First-principles data

At the r²SCAN level, an In atom (bonded to 5 O; to 6 O without the defect; 2.66 Å from the defect) at an O vacancy (charge 0; the missing O was bonded to 3 In and 1 Ga; nearest metals In at 1.7 Å, In at 2.0 Å, Ga at 2.4 Å, In at 2.7 Å and In at 3.6 Å) in amorphous In-Ga oxide (In:Ga = 3:1) (remark: such values missed their lab check, which had only other elements; a learned potential made the glass) shows a quadrupole coupling C_Q of ¹¹⁵In of 216 MHz and a field-gradient asymmetry η of 0.70.

According to r²SCAN+rVV10, ZrCl<sub>4</sub> on fluorine-treated hexagonal La<sub>2</sub>O<sub>3</sub>(0001), F density 15.0 nm⁻² (coverage 0.83 per nm², intact) (remark: one of several forms of this termination; the surface is metastable, as it has a lower form; a bond of the surface opens) has a deformation energy of the surface of 1.64 eV, a deformation energy of the adsorbate of 1.39 eV, an interaction energy of the deformed adsorbate and surface of -4.85 eV, a nonlocal dispersion term of the adsorption energy of -0.50 eV, a zero-point energy change on adsorption of 0.03 eV and a highest harmonic wavenumber of the adsorbate of 403 cm-1.

According to RPBE on r²SCAN geometries, Ti<sub>Al</sub> in hexagonal vanadium aluminium carbide (V<sub>2</sub>AlC) [P6<sub>3</sub>/mmc] (remark: not checked against measurements) has a solution energy (against bulk Ti and bulk Al) of 0.55 eV.

According to RPBE on rescaled r²SCAN geometries, a free-standing (100) slab, 2.93 nm thick, of cubic hafnium mononitride (HfN) [Fm-3m] (13 atomic layers) has a density of states at the Fermi level of 0.311 states/(eV atom).

At the transition-state theory on r²SCAN+rVV10 level, a single indium atom on the (110) face of aluminum (remark: this method missed its lab check on barriers; the prefactor is assumed, and may be tenfold off) shows a rate per path of exchange with a surface atom (25 °C) of 80 s⁻¹, a rate per path of exchange with a surface atom (100 °C) of 9600 s⁻¹, a rate per path of exchange with a surface atom (250 °C) of 2.3e+06 s⁻¹ and a rate per path of exchange with a surface atom (400 °C) of 4.7e+07 s⁻¹.

According to PBEsol at r²SCAN's lattice, the (Sn<sub>Hf</sub> + N<sub>O</sub>) complex in monoclinic hafnium dioxide (charge +2, at a 3-fold site of O, C1 symmetry, local vibrational mode: the only one, mainly a stretch of O-N) (remark: its lab check passed, but had no case like this) has a harmonic wavenumber of 988 cm-1.

At the PBEsol on HSE06 geometries level, the (La<sub>Hf</sub> + C<sub>O</sub>) complex in hafnium zirconate (HfZrO<sub>4</sub>) [Pc] (polar orthorhombic phase, Hf and Zr in alternate (001) planes, charge 0, spin 1/2, on the O site with 2 Hf and 2 Zr at a mean 2.19 Å, about C1 symmetry, nucleus: Zr with 7 O at 2.00 to 2.58 Å and 1 C at 2.15 Å, 2.15 Å from the atom with the most spin) (remark: this charge is never the stable one) shows a net spin on the atom (in its Voronoi cell) of 0.007 electrons.

According to r²SCAN-D4//ωB97X-D3(BJ), the protonolysis reaction Hf(NH<sub>2</sub>)<sub>3</sub>F(g) + NH<sub>3</sub>(g) → Hf(NH<sub>2</sub>)<sub>4</sub>(g) + HF(g) (remark: the same calculation in ωB97M-V missed its lab check on transition metals' reaction enthalpies) has a reaction enthalpy at 298 K of 128.3 kJ/mol.

According to ωB97X-D3(BJ), the gas-phase ligand-exchange TS for HfF<sub>4</sub> + SiCl(CH<sub>3</sub>)<sub>3</sub> → HfClF<sub>3</sub> + SiF(CH<sub>3</sub>)<sub>3</sub> (singlet path) has a Hf-F distance (breaking bond) of 2.09 Å, a Hf-F Mayer bond order (breaking bond) of 0.48, a Si-Cl distance (breaking bond) of 2.50 Å, a Si-Cl Mayer bond order (breaking bond) of 0.48, a Hf-Cl distance (forming bond) of 2.50 Å and a Hf-Cl Mayer bond order (forming bond) of 0.63.

According to r²SCAN with semicore states, an In atom (bonded to 5 O at 2.03 to 2.36 Å) in amorphous ternary oxide containing indium and zinc in a mole ratio of 1 to 1 (defect-free, quenched sample 5) (remark: such values missed their lab check, which had only other elements; a learned potential made the glass) has a quadrupole coupling C_Q of ¹¹⁵In of -351 MHz.

According to r²SCAN+rVV10, the etch step F(g) → F (on the site's own Si), with none of the surface's bonds parted (the first reaction of F• near the Si-Si back bond of (*Si)3SiBr) on Si(111), with one Br on each top Si atom (1.15 nm² cell) (remark: not checked against measurements; its electronic state is in doubt) has a reaction energy (from the separated reactants to the product) of -2.68 eV.

According to transition-state theory on r²SCAN+rVV10, the reaction In-O + H2 → In-H + H-O of one molecule with one In-O bond in amorphous-phase In<sub>2</sub>O<sub>3</sub> (at one 2.11 Å bond picked as typical, with the attacked In bonded to 5 O, and the leaving O to 4 In at angles of 99°, 117° and 126° to the bond) (remark: not checked against measurements; a learned potential made the glass; other bonds change too; may be several orders of magnitude too high; the search is unsure in glasses with a metal; reducing the cations instead may be far more favourable; no tunnelling or back reaction) has a log10 of the rate constant in s⁻¹ (once the molecule is beside the bond, 25 °C) of 8.6 and a log10 of the rate per bond in s⁻¹ (in equilibrium with the gas at 1 bar, 25 °C) of -23.1.

At the r²SCAN+rVV10 with HSE06 band edges level, Ir on Zn's site in ZnTe [F-43m] (remark: such peaks were too low in GaN) shows an emission peak if radiative (hole capture at charge -1) of 1.05 eV.

At the LAK on r²SCAN geometries level, an O atom (neighbours Ga at 1.82 Å (which has 4 O), Zn at 1.94 Å (4 O), In at 2.16 Å (3 O); 3.03 Å from the defect) at an O vacancy (charge +1; the missing O was bonded to 2 In and 1 Zn; nearest metals In at 2.1 Å, Zn at 2.4 Å, Zn at 2.8 Å, Zn at 3.7 Å and Ga at 4.0 Å) in amorphous InGaZnO4 of low density (4.75 g/cm³) (remark: a learned potential made the glass; this form is never the stable one in HSE06) shows a net s spin on the atom (in its PAW sphere) of 0.010 electrons and a net p spin on the atom (in its PAW sphere) of 0.068 electrons.

According to HSE, Li on Ga's site next to Si on Ga's site in beta-Ga2O3 [C2/m] (charge 0, spin 1/2, on the Ga site with 4 O at a mean 1.84 Å and the Ga site with 4 O at a mean 1.84 Å, about C1 symmetry, nucleus: O with 2 Ga at 1.89 to 2.01 Å and 1 Li at 1.99 Å, with the most spin) has an isotropic ¹⁷O hyperfine coupling a of -58.1 MHz, an axial ¹⁷O hyperfine coupling b (A∥ = a + 2b) of -127 MHz, a quadrupole coupling eQVzz/h of ¹⁷O of -12.5 MHz, a field-gradient asymmetry η of 0.50, a net spin on the atom (in its Voronoi cell) of 0.837 electrons and a net s spin on the atom (in its PAW sphere) of 0.013 electrons.

According to rev-vdW-DF2, NH<sub>2</sub>NH coadsorbed with EtCp on Ir(211) (EtCp preadsorbed at 1.6 nm⁻²) (1.82 nm² cell) (remark: this method missed its lab check on clean surfaces) has a formation energy (against NH3(g) and H2(g)) of 0.32 eV.

According to PBEsol (partly with r²SCAN force constants) + T-matrix, In on Be's site in wurtzite BeO [P63mc] (charge +1) (remark: not checked against measurements; the defect's scattering is probably a little low; a charged defect's resonance can depend on the cell's size; from a small supercell, whose images affect the defect strongly) has a lowest resonant phonon-scattering frequency (sharp or broad, from the scattering phase shifts) of 3.5 THz.

At the rev-vdW-DF2//r²SCAN+rVV10 level, the removal of one surface atom as Ru(g) on H adsorbed on clean Ru(10-10), coverage 17.4 nm⁻² (0.92 nm² cell) (remark: not checked against measurements; an upper bound; r2SCAN+rVV10's magnetism here may be an artefact) shows a removal energy (at the easiest site found, with any ligands taken from the surface) of 8.26 eV.

According to r²SCAN, the (V<sub>Ta</sub> + Au<sub>Ta</sub>) complex in rock-salt tantalum monocarbide (in the lowest form on its migration path) (remark: a rival form or path lies close; not checked against measurements) has a lowest principal value of the elastic dipole (positive if it expands the crystal) of 6.7 eV, a middle principal value of the elastic dipole (positive if it expands the crystal) of 8.6 eV and a highest principal value of the elastic dipole (positive if it expands the crystal) of 20.6 eV.

At the transition-state theory on r²SCAN+rVV10 level, the reaction H2O → OH* + H* (dissociative adsorption) on Co(0001) clean surface (0.84 nm² cell) (remark: this method missed its lab check on barriers) shows a log10 of the rate of crossing the barrier in s⁻¹ (from the gas at 1 Torr, per free site, 100 °C) of 1.8, a log10 of the rate of crossing the barrier in s⁻¹ (from the gas at 1 Torr, per free site, 200 °C) of 2.0, a log10 of the rate of crossing the barrier in s⁻¹ (from the gas at 1 Torr, per free site, 300 °C) of 2.2, a log10 of the rate of crossing the barrier in s⁻¹ (from the gas at 1 Torr, per free site, 400 °C) of 2.3, a log10 of the rate constant of crossing the barrier in s⁻¹ (from the adsorbed state, 100 °C) of 4.9 and a log10 of the rate constant of crossing the barrier in s⁻¹ (from the adsorbed state, 200 °C) of 6.5.

At the r²SCAN ΔSCF on r²SCAN+rVV10 geometries level, a C atom (bonded to H and 2 C, and to 3 Mo of the surface; one of 2 alike) of intact adsorbed Mo(C6H6)2 on clean Mo(110) surface (coverage 0.89 per nm²) (remark: not checked against measurements; partly dissociated, with a bond stretched by over 18%) shows a core-level C 1s binding-energy shift (relative to C bonded to H, 2 C and Mo in gaseous Mo(C6H6)2, after adding the adsorbate-free surface's work function) of -0.88 eV, an initial-state part of the C 1s shift (relative to C bonded to H, 2 C and Mo in gaseous Mo(C6H6)2, after adding the adsorbate-free surface's work function) of 1.60 eV and a final-state (screening) part of the C 1s shift (relative to C bonded to H, 2 C and Mo in gaseous Mo(C6H6)2, after adding the adsorbate-free surface's work function) of -2.48 eV.

At the r²SCAN level, polar orthorhombic Hf<sub>0.5</sub>Zr<sub>0.5</sub>O<sub>2</sub> (space group 29) with cation-site Ba at 6.25% and compensating O vacancies on 3.12% of the O sublattice (clamped to the polar phase's (111) plane at -2% biaxial strain, in its own lowest orientation, one quasi-random Hf15Zr15Ba2O62 cell) (remark: not checked against measurements) shows a shortest edge of the pseudocubic cell of 5.019 Å, a middle edge of the pseudocubic cell of 5.108 Å and a longest edge of the pseudocubic cell of 5.273 Å.

According to r²SCAN, a Ti atom (bonded to 5 N at 2.01 to 2.16 Å; 2.2 Å from the defect's centre; in the electrode's outer plane) at an O vacancy (2.2 Å into the amorphous HfO2 from the electrode's outer plane) in a stack of amorphous HfO<sub>2</sub> layer between (001)-oriented TiN electrodes (remark: one small model of the interface; the stack has a lower, rebuilt form; includes a wider rearrangement of the stack; atoms move off their sites) has a Bader charge of Ti (ground state) of 1.72 e.

At the RPBE//r²SCAN+rVV10 level, the reaction Co* + F* + CH4(g) → Co(CH3)* + HF(g) at a top Co atom (originally bonded to 5 F) on (110) facet of CoF<sub>2</sub> (1.25 nm² cell) (remark: not checked against measurements; its electronic state is in doubt) shows a reaction energy of the ligand's uptake of 2.10 eV.